(110)-oriented Ba₆Sn₂NF surface (Fm3̄m), terminated by 2 Ba over Ba₂Sn₂NF by r2SCAN+rVV10 -> surface energy 0.70 J/m²